First-principles data

| formula | symmetry | case | functional | remark | ⁷³Ge principal hyperfine coupling constant of smallest magnitude [MHz] | principal HFCC A(⁷³Ge), intermediate in magnitude [MHz] | principal component of A(⁷³Ge) with the largest absolute value [MHz] |
|---|---|---|---|---|---|---|---|
| diamond-cubic Ge | Fd-3m | N on Ge's site next to a vacancy of Ge, at the measured lattice, charge -2, spin 1/2, about Cs symmetry, nucleus: Ge with 4 Ge at 2.45 to 2.47 Å, 4.32 Å from the atom with the most spin, mean of 2 alike | DFT-HSE06 | probably depends on the cell's size; sensitive to the k-mesh; the isotropic part lacks core polarization | -3.55 | -3.64 | -6.57 |